First-principles data

Calculations on tetragonal Ge2MoSi2W (#99) (superlattice with a 2 + 2 repeat) with LDA yield a DOS near EF (about ±0.4 eV) of 0.171 states/eV per atom.
With LDA, we obtain for rhombohedral Co2CrSb2Ti (#160) a DOS near EF (about ±0.4 eV) of 0.566 states/eV per atom, a spin polarization P close to the Fermi level of 93.93 % and a maximum site-projected spin moment of 2.172 μ_B.
Calculations on trigonal CoCu2Ni4Pt (#156) (superlattice with a 1 + 1 repeat) with PBE yield a DOS near EF (about ±0.4 eV) of 1.180 states/eV per atom, a spin polarization P close to the Fermi level of -62.77 % and a maximum site-projected spin moment of 1.799 μ_B.
Calculations on tetragonal P2SSeTh2 (#99) (superlattice with a 1 + 1 repeat) with vdW-DF-cx (remark: doubtful: the cells may differ in a second way, such as a distortion that only some of them made, so their differences needn't come from the stated change) yield a DOS near EF (about ±0.4 eV) of 0.318 states/eV per atom.
Calculations on orthorhombic Al2AsP (#59) (superlattice with a 2 + 2 repeat) with PBEsol yield a DOS near EF (about ±0.4 eV) of 0.319 states/eV per atom.
With PBEsol, we obtain for trigonal MoN4Nb2Ti (#164) (superlattice with a 1 + 1 repeat) a DOS near EF (about ±0.4 eV) of 0.465 states/eV per atom.
Calculations on Zr2Ta2Si3Ge (Pm) with MS2 yield a DOS near EF (about ±0.4 eV) of 0.470 states/eV per atom.
With PBEsol, we obtain for hexagonal PbS2Ta (#194) (remark: doubtful) a DOS near EF (about ±0.4 eV) of 0.332 states/eV per atom.
Calculations on tetragonal As2Co2Sr (#139) with PW91 yield a DOS near EF (about ±0.4 eV) of 0.732 states/eV per atom, a spin polarization P close to the Fermi level of 16.39 % and a maximum site-projected spin moment of 0.502 μ_B.
With PW91, we obtain for orthorhombic Al2As2BInSb2 (#25) a DOS near EF (about ±0.4 eV) of 0.067 states/eV per atom.
Calculations on trigonal C2TaW (#156) with LDA yield a DOS near EF (about ±0.4 eV) of 0.603 states/eV per atom.
Calculations on antiperovskite Cu3NPd with PBE yield a DOS near EF (about ±0.4 eV) of 0.142 states/eV per atom.
Calculations on tetragonal FeNbRuSc (#99) with PBEsol yield a DOS near EF (about ±0.4 eV) of 0.508 states/eV per atom and a spin polarization P close to the Fermi level of 14.21 %.
With PBE, we obtain for tetragonal AuPt (#123) (superlattice with a 3 + 3 repeat) a DOS near EF (about ±0.4 eV) of 0.852 states/eV per atom, an intraband plasma frequency ωp (isotropic average) of 5.617 eV, a Drude plasma frequency for light polarized in the basal plane of 6.064 eV, a Drude ħω_p (c-axis component) of 4.595 eV, an orientationally averaged ρλ figure of merit of 8.194 10⁻¹⁶ Ω m² and a (ρλ)_ab of 7.064 10⁻¹⁶ Ω m².
Calculations on Fe2CoNiB4 (Pm) (2 + 2 superlattice) with PBE yield a DOS near EF (about ±0.4 eV) of 0.589 states/eV per atom and a maximum site-projected spin moment of 0.911 μ_B.
With LDA, we obtain for trigonal Mn2Ni2SSeTe2 (#156) (superlattice with a 1 + 1 repeat) a DOS near EF (about ±0.4 eV) of 0.594 states/eV per atom, a spin polarization P close to the Fermi level of 12.30 % and a maximum site-projected spin moment of 3.750 μ_B.